Simulation summary

Task: estimate the r2SCAN+rVV10 shifted to the HSE06 gap result for Li2SrNpCl8 [P2/m].
Answer: optical absorption edge at 10 μm⁻¹ (direct transitions only) 5.44 eV

Q: What does r2SCAN+rVV10 shifted to the HSE06 gap give for C18H14O3 [P-1]?
A: The optical absorption edge at 10 μm⁻¹ (direct transitions only) is 2.45 eV and the α at 589 nm (direct transitions only) is 6.8 per μm.

Q: What does r2SCAN shifted to the HSE06 gap give for Na2Ag(CO3)2 [P21/c]?
A: The optical absorption edge at 10 μm⁻¹ (direct transitions only) is 2.26 eV.

Q: What does r2SCAN+U shifted to the HSE06 gap give for V₄FeO₁₂ [P1]?
A: The optical absorption edge at 10 μm⁻¹ (direct transitions only) is 4.25 eV.